According to DD-RSH-CAM, Pd_Al in ordered In₀.₅Al₀.₅P (P-4m2) has a nearest-neighbour Pd–P distance, charge state +1 of 2.32 Å, an off-center displacement of Pd (charge state +1) of 0.27 Å, a nearest-neighbour Pd–P distance, charge state 0 of 2.33 Å, an off-center displacement of Pd (charge state 0) of 0.26 Å, a nearest-neighbour Pd–P distance, charge state -1 of 2.38 Å and an off-center displacement of Pd (charge state -1) of 0.01 Å.